| crystal | case | theory | remark | ¹⁴N Fermi contact hyperfine constant [MHz] | ¹⁴N dipolar HFCC A$_{dip}$ (A∥ = A$_{iso}$ + 2A_dip) [MHz] | ¹⁴N nuclear quadrupole coupling constant [MHz] | spin density integrated over the atom's Voronoi cell [electrons] |
|---|---|---|---|---|---|---|---|
| aluminum nitride | (Si$_\text{Al}$–Hf$_\text{Al}$) defect complex, charge +1, spin 1/2, about C1 symmetry, nucleus: N with 1 Si at 1.73 Å, 2 Al at 1.92 to 1.94 Å and 1 Hf at 2.13 Å, 2.13 Å from the atom with the most spin | DD-PBE0 on HSE06 geometries | sensitive to the k-mesh | 10.3 | 1.37 | -1.11 | 0.060 |